Computed values

We ran RPBE on r2SCAN geometries on V migration by the vacancy mechanism in RhAl (Pm-3m) (on Al's site, paired with a vacancy of Al, rich limits set by the pure elements or spontaneous vacancies, ignoring other compounds) (remark: the same calculation in r2SCAN missed its lab check; diffusion in real samples may be far faster) and found that its diffusion activation energy at the equilibrium vacancy concentration under Rh-rich conditions is 2.54 eV and its diffusion activation energy at the equilibrium vacancy concentration under Al-rich conditions is 4.13 eV.
When the third transition state in the aqueous cleavage of the Si-B bond of SiF3-BH3⁻ (a cluster model of boron-doped silicon) by OH⁻ (3 further explicit waters, etchant at 1 mol/L, associative path; at this point: H transfer) is calculated with B3LYP-D4/C-PCM (remark: continuum solvation is poor at so high a charge), the Si-B bond distance (bond to the leaving group) is 2.231 Å and the magnitude of the imaginary wavenumber is 529 1/cm.
When a bilayer of HfSSe (S-Hf-Se from the bottom) in AbC AcB stacking (stacking notation starts at the bottom, capitals mark anions) is calculated with r2SCAN+rVV10 (remark: not checked against measurements), the VBM at Γ relative to the vacuum level above is -6.138 eV, the fraction of the VBM state localized on layer 1 from the bottom is 35 %, the fraction of the VBM state localized on layer 2 from the bottom is 65 %, the CBM at M vs. vacuum (top surface) is -5.050 eV, the layer 1 contribution to the CBM (layers counted from the bottom) is 48 % and the layer 2 contribution to the CBM (layers counted from the bottom) is 52 %.
We ran HSE on near-interfacial V_O in an amorphous La2O3/HfO2 bilayer, both layers amorphous (3.5 Å into the amorphous La2O3 from interface 1, site bonded to 4 La, EF at the VBM of amorphous La2O3, vs. O2 molecules) (remark: one site in one model; a lower electronic state wasn't relaxed; includes a wider rearrangement of the stack; not converged with the cell's size; not checked against measurements) and found that its ΔHf (q = -2) is 14.77 eV.
When the aqueous oxidation of the Si-Si bond of SiF3-SiH2BH3⁻ (a cluster model of boron-doped silicon) by H2O2 (3 further explicit waters, etchant at 1 mol/L, multistep oxidation) is calculated with PBE0-D3(BJ)/SMD//B3LYP-D4 (remark: this method missed its lab check; in ωB97M-V/SMD it lies below a neighboring minimum, so is no barrier from that side), the G(TS1) − G(separated reactants) for Si–O bond formation with H transfer at 25 °C is 48.6 kJ mol⁻¹.
When Ge on Al's site next to interstitial O in alpha-Al2O3 (R-3c) (in its lowest form at each charge) is calculated with r²SCAN (remark: the pair may not be bound; not checked against measurements), the relaxation volume for q = +1, EF at the VBM is 9.8 Å³, the relaxation volume (charge state +1, electron reservoir at the CBM) is 17.7 Å³, the ∂E^f/∂ε_biax, (001) plane, tensile ε > 0, q = +1, EF = VBM is -183 meV/%, the strain derivative of the defect formation energy for uniaxial stress along [100] (tensile strain positive), charge state +1, EF at the VBM, minimum over defect orientations is -83 meV/% and the formation energy change per unit tensile strain under [100] uniaxial stress, highest value over orientations, q = +1, EF at the valence band maximum is -28 meV/%.
When the etch reaction ZnF2(s) + 2 Hdmae(g) → Zn(dmae)2(g) + 2 HF(g) (dmae = 2-dimethylaminoethoxide) of periodic bulk crystal of ZnF2 (P42/mnm) is calculated with ωB97M-V//r2SCAN+rVV10 (remark: only r2SCAN+rVV10 has a lab check's verdict), the net reaction energy per atom removed is 2.37 eV.
We ran PBEsol ΔSCF on HSE06 geometries on a Si atom (bonded to 3 O at 1.59 to 1.83 Å and 1 N at 1.67 Å; 2.5 Å from the defect's centre; 1.2 Å into the amorphous SiO2 from the interface) at an O vacancy (charge +2; 0.2 Å into the amorphous SiO2 from the interface) in a stack of SiO2 over Si3N4 (remark: atoms' shifts narrowly missed their lab check; one small model of the interface; the defect has rebonded away from its first site; a final state kept from drawing electrons into an empty level; the frozen core made Si's shifts 12% too large in test molecules; includes this model's interface dipole) and found that its Si 2p binding energy shift relative to the average inside the defect-free amorphous Si3N4 is 2.99 eV, its initial-state term of the Si 2p XPS chemical shift, measured from the mean peak position within the amorphous Si3N4 layer of the model without the defect is 2.56 eV and its final-state term in ΔEB(Si 2p), taking the interior mean of the defect-free amorphous Si3N4 as zero is 0.43 eV.
We ran PBEsol + Landauer transport on the C54 TiSi2 (131) twin boundary with Ta substituting for Si (solute coverage 1.37 nm⁻², axes a < b < c) (remark: the same calculation in r2SCAN missed its lab check on pure metals' clean boundaries; may not be converged) and found that its ΔRA relative to the clean boundary is 0 fΩ m², its specific resistance is 1.92 fΩ m², its mean electron reflection probability is 54.4 % and its areal Landauer conductance is 0.2840 ×10¹⁵ S/m².
When Co randomly substituted for Ni in NiSi2 (Fm-3m) (2.9 defects per 100 lattice sites, i.e. 9% of the Ni sublattice) is calculated with GGA-PBEsol, the typical Co–Co NN distance is 3.81 Å, the typical distance d(Co–Ni) to the closest Ni atom is 3.80 Å, the typical distance d(Co–Si) to the closest Si atom is 2.30 Å, the typical Ni–Ni NN distance is 3.80 Å, the typical distance d(Ni–Si) to the closest Si atom is 2.32 Å and the typical Si–Si NN distance is 2.69 Å.
We ran LDA on r2SCAN+rVV10 geometries on a free-standing (101) slab of polar orthorhombic (Pca21) Hf0.5Zr0.5O2 with 8 cation layers (polar c axis, alternating Hf and Zr planes, under -3% biaxial strain, clean surfaces) (remark: not checked against measurements; includes the effect of the field from its faces' net charge; it may have no barrier to the lower form; only metastable) and found that its (E_slab − N·E_bulk)/(2A), with E_bulk at the same strain as the slab is 2.186 J/m2 and its energy with respect to strain-free monoclinic bulk (P21/c) is 668.7 meV per cation.
We ran HSE on an Au-on-Ga substitution (Au_Ga) in ZB GaAs (charge +1, spin 3/2, about C3v symmetry, nucleus: As with 4 Ga at 2.45 to 2.46 Å, 6.19 Å from the atom with the most spin, mean of 6 alike) (remark: the ground state is unsure) and found that its ⁷⁵As NQCC is 14.0 MHz, its quadrupole asymmetry parameter is 0.53, its atomic spin population (Voronoi partitioning) is 0.045 electrons, its s-orbital spin population in the atom's PAW sphere is 0.001 electrons and its local p-channel spin population (PAW-sphere projection) is 0.027 electrons.
When Cl diffusion along the Σ7 (111) twist grain boundary in fcc Cu is calculated with GGA-PBEsol (remark: the same calculation in r2SCAN missed its lab check), the Arrhenius activation energy for diffusion along [3-2-1], including any point-defect formation term is 1.50 eV, the Arrhenius activation energy for diffusion along [14-5], including any point-defect formation term is 1.50 eV, the activation energy difference relative to bulk diffusion, along the easiest direction is -0.10 eV and the Qgb,min − Q_bulk + E_seg is -0.66 eV.
When an Au-on-Sb substitution (Au_Sb) in stibnite (Sb2S3) (substituting at Wyckoff site 4c with 6 S around it at a mean 2.84 Å, best-case growth environment for doping, Au at -0.18 eV and Sb at -0.8 eV versus their elemental reservoirs) is calculated with r2SCAN+rVV10 with HSE06 band edges (remark: not checked against measurements), the charge-state +2 formation energy (EF at the VB maximum) is 0.29 eV, the charge-state +1 formation energy (EF at the VB maximum) is 1.02 eV, the charge-state 0 formation energy (EF at the VB maximum) is 0.81 eV, the charge-state -1 formation energy (EF at the VB maximum) is 1.66 eV, the charge-state -2 formation energy (EF at the VB maximum) is 2.49 eV and the formation energy (EF = Eg/2) is 0.67 eV.
We ran optB86b-vdW on r2SCAN geometries on Ta diffusion via vacancies in RuSi (Pm-3m) (substituting for Ru, as a complex with a vacant Ru site) (remark: not checked against measurements) and found that its impurity–vacancy binding energy (positive if attractive) is -0.04 eV.
When the band of the Si-O stretch of O bonded to Mo and Si (mixed with the Mo-O stretch of O bonded to Mo and Si; one mode per cell) at the reacting site after the step O-MoCl3(OH)* + H2O → O-MoCl2(OH)2* + HCl (earlier: MoCl5 binds at O-H and loses Cl as HCl, then H2O replaces the grafted group's Cl with OH, releasing HCl) on α-cristobalite SiO2(101) with 4.9 single silanols per nm² (1.6 nm² cell) is calculated with r2SCAN+rVV10 (remark: such values missed their lab check in r2SCAN+rVV10; the product may have lower forms), the wave number (harmonic) is 988 1/cm and the harmonic wavenumber after deuteration (H → D) is 988 1/cm.